HSE06 predicts that Ag3 In1 Te4 Tl2 [P4₂/mcm, #132] has a calculated Eg^dir of 0.37 eV.

HSE06 gives Cs2Ca2BrCl5 [P4/m] a calculated Eg^dir of 6.83 eV.

HSE06 predicts that K2 Pt1 [Fm3̄m, #225] has a calculated Eg^dir of 2.31 eV.

r2SCAN+U+rVV10 gives Ca4 Fe1 O5 [R3̄m, #166] a calculated Eg^dir of 2.95 eV.